Simulation summary

According to DFT-PBE, the (001) orthorhombic TiNiSi surface (3.5-Å-thick slab) has a N(E) within ~0.2 eV of EF of 1.172 states/eV per atom.
According to WC, the (11-20) IrPtAl3 surface (P3m1) (8.4-Å-thick slab) has a N(E) within ~0.2 eV of EF of 0.476 states/eV per atom.
At the DFT-PBE level, the (110) Hf2CN surface (P4/mmm) (4.6-Å-thick slab) shows a N(E) within ~0.2 eV of EF of 0.336 states/eV per atom.
According to DFT-r2SCAN, the (010) MnP-type PtGe surface (Pnma) (9.2-Å-thick slab) has a N(E) within ~0.2 eV of EF of 0.425 states/eV per atom.